- Pb2SiSe4 in P21/c, under uniaxial strain of +3% in the [001] direction: HSE06@PBE theoretical band gap 2.27 eV
- ordered CdSe0.5Te0.5 in P-4m2: hybrid DFT (HSE06) theoretical band gap 1.31 eV
- ordered In0.5Ga0.5P in P3m1: DFT (PBE) theoretical band gap 0.68 eV [measured: In0.5Ga0.5P (alloy, F-43m): band gap 1.9 eV (298 K, direct, random alloy (disordered Ga/In))]
- h-BN in P63/mmc, -1.5% biaxial strain in the (0001) plane: GW (G₀W₀@PBE) theoretical band gap 5.25 eV [measured: unstrained BN (hexagonal, P63/mmc): band gap 6.4 eV (approximate)]
- WSTe in R3m: HSEsol theoretical band gap 0.89 eV
- NbZrN2 in Imma: SCAN theoretical band gap 0.00 eV
- CdS in P3m1: HSE06@PBE theoretical band gap 1.92 eV [measured: CdS (β): band gap 2.5 eV (single crystal)]
- Al6Cu3IrRu4 in Amm2, +1.5% biaxial strain in (001), no Poisson relaxation: DFT (PBEsol) theoretical band gap 0.00 eV